First-principles data

[HSE06] MgCuO2 in Cmme, Au-for-Cu substitution, 1 in 8 (remark: doubtful: the cells may differ in a second way, such as a distortion that only some of them made, so their differences needn't come from the stated change): substitution energy E_sub = 2.04 eV
[r2SCAN+SOC] Au6In in P4/mmm, Mg substituting for In, 1 in 4 (remark: doubtful: it includes the strain energy of another functional's geometry): substitution energy E_sub = -1.18 eV
[r2SCAN] Ru2B3 in P6_3/mmc, Br-for-B substitution (6-fold site), 1 in 24: substitution energy E_sub = 7.33 eV
[PET-OMat-S (machine-learned potential)] Ir3Zn7 in P-1, Hg substituting for Zn (site 4 of 4), 1 in 21: substitution energy E_sub = 1.08 eV
[LDA] ZrTiVN3 in P3m1, Ta-for-Zr substitution, 1 in 4 (remark: doubtful: it includes the strain energy of another functional's geometry): substitution energy E_sub = 1.34 eV
[r2SCAN] TaIr in Pmma, Mo-for-Ta substitution (site 2 of 2), 1 in 12: substitution energy E_sub = 0.47 eV
[HSE06] BaMnRhP2 in I-4m2, Fe-for-Mn substitution, 1 in 5: substitution energy E_sub = -0.67 eV
[PBEsol] Cd2Hg2Se3Te in P1, Ga-for-Hg substitution (next to 2 Se and 2 Te), 1 in 8: substitution energy E_sub = -0.16 eV
[r2SCAN] α-cesium tetraiodocadmate, In-for-Cd substitution, 1 in 4: substitution energy E_sub = 1.06 eV
[PET-OMAD-S (machine-learned potential)] La2Ir3CuAl4 in C222, Ga-for-Al substitution (site 2 of 3), 1 in 12: substitution energy E_sub = 0.24 eV
[PET-OMAD-S (machine-learned potential)] Hg2Zn2S3Te in Pm, Al-for-Zn substitution (site 2 of 4), 1 in 8: substitution energy E_sub = -0.36 eV
[optB88-vdW] Ta4NbCN4 in P3m1, Mo-for-Nb substitution, 1 in 4 (remark: doubtful: it includes the strain energy of another functional's geometry): substitution energy E_sub = 0.37 eV